DFT results

At the LDA level, the barium strontium lead selenide BaSrPb2Se4 (P2/m) shows a heat of formation of -1.3 eV/atom.